First-principles data

Task: estimate the r2SCAN ΔSCF result for La on Hf's site next to Ta on Hf's site in monoclinic HfO2 in P21/c (charge 0, atom: Ta with 7 O at 1.93 to 2.24 Å, part of the defect) (remark: such values missed their lab check, which had only other elements; the frozen core may make Ta's shifts 10 to 20% too large).
Answer: Ta 4f XPS chemical shift vs. Ta on the Hf site (q = +1) -0.36 eV, Ta 4f initial-state CLS vs. Ta_Hf (q = +1) -0.37 eV and final-state contribution to the Ta 4f core-level shift relative to Ta on the Hf site in charge state +1 0.01 eV

Task: estimate the r2SCAN ΔSCF result for Sr on the Zr site neighboring Ta on the Zr site in monoclinic ZrO2 in P21/c (charge -1, atom: Ta with 7 O at 1.91 to 2.25 Å, part of the defect) (remark: such values missed their lab check, which had only other elements; the frozen core may make Ta's shifts 10 to 20% too large).
Answer: Ta 4f XPS chemical shift vs. Ta on the Zr site (q = +1) -0.53 eV, Ta 4f initial-state CLS vs. Ta_Zr (q = +1) -0.55 eV and final-state contribution to the Ta 4f core-level shift relative to Ta on the Zr site in charge state +1 0.02 eV